Σ5 (001) twist grain boundary in rock-salt MgO by r²SCAN (remark: not checked against measurements) => work of decohesion to relaxed, pristine free surfaces 0.35 J/m2, Griffith work of fracture of the perfect crystal on the boundary planes 2.18 J/m2
the (20-21) twin boundary in WC-type TaN by r²SCAN (remark: not checked against measurements; a lower structure may exist) => work of decohesion to relaxed, pristine free surfaces 3.61 J/m2
Σ7 (21-30) twin boundary in WC-type WC by r²SCAN (remark: not checked against measurements) => work of decohesion to relaxed, pristine free surfaces 5.04 J/m2, Griffith work of fracture of the perfect crystal on the boundary planes 8.24 J/m2
Σ5 (210)[001] symmetric tilt grain boundary in rutile TiO2 by r²SCAN (remark: not checked against measurements; may depend on the cell's size; a lower structure may exist) => work of decohesion to relaxed, pristine free surfaces 1.19 J/m2
the Σ33 (714)[11-2] symmetric tilt grain boundary in bcc W by r²SCAN (remark: not checked against measurements) => work of decohesion to relaxed, pristine free surfaces 5.00 J/m2, Griffith work of fracture of the perfect crystal on the boundary planes 7.90 J/m2
the Σ9 (111)/(-1-15)[1-10] asymmetric tilt grain boundary in rock-salt TaC by r²SCAN (remark: not checked against measurements) => work of decohesion to relaxed, pristine free surfaces 4.71 J/m2, Griffith work of fracture of the perfect crystal on the boundary planes 6.76 J/m2
the Σ11 (113)[1-10] symmetric tilt grain boundary in bcc Nb by r²SCAN (remark: not checked against measurements) => work of decohesion to relaxed, pristine free surfaces 3.99 J/m2, Griffith work of fracture of the perfect crystal on the boundary planes 5.12 J/m2
Σ3 (110) twist grain boundary in rock-salt HfN by r²SCAN (remark: not checked against measurements) => work of decohesion to relaxed, pristine free surfaces 3.58 J/m2, Griffith work of fracture of the perfect crystal on the boundary planes 5.37 J/m2
(701) symmetric tilt boundary about the [010] axis in β-phase Sn by r²SCAN (remark: not checked against measurements; r2SCAN puts another bulk phase lower; may depend on the cell's size; the boundary is a wide layer) => work of decohesion to relaxed, pristine free surfaces 0.71 J/m2
(21-33) twin boundary in hcp Re by r²SCAN (remark: not checked against measurements) => work of decohesion to relaxed, pristine free surfaces 5.94 J/m2, Griffith work of fracture of the perfect crystal on the boundary planes 7.44 J/m2
(102) TB in monoclinic ZrO2 by r²SCAN (remark: not checked against measurements) => work of decohesion to relaxed, pristine free surfaces 1.97 J/m2, Griffith work of fracture of the perfect crystal on the boundary planes 2.96 J/m2
the Σ21 (4-21)[11-2] symmetric tilt grain boundary in bcc Ta by r²SCAN (remark: not checked against measurements) => work of decohesion to relaxed, pristine free surfaces 4.24 J/m2, Griffith work of fracture of the perfect crystal on the boundary planes 5.72 J/m2
the Σ13 (111) twist grain boundary in fcc Al by r²SCAN (remark: not checked against measurements) => work of decohesion to relaxed, pristine free surfaces 1.55 J/m2, Griffith work of fracture of the perfect crystal on the boundary planes 1.87 J/m2
Σ83 (735)[11-2] symmetric tilt grain boundary in rock-salt TiN by r²SCAN (remark: not checked against measurements) => work of decohesion to relaxed, pristine free surfaces 3.53 J/m2, Griffith work of fracture of the perfect crystal on the boundary planes 6.07 J/m2
Σ37 (610)[001] symmetric tilt grain boundary in diamond-cubic Ge by r²SCAN (remark: not checked against measurements; may depend on the cell's size) => work of decohesion to relaxed, pristine free surfaces 1.74 J/m2
Σ83 (735)[11-2] symmetric tilt grain boundary in diamond-cubic Si by r²SCAN (remark: not checked against measurements) => work of decohesion to relaxed, pristine free surfaces 2.42 J/m2, Griffith work of fracture of the perfect crystal on the boundary planes 3.29 J/m2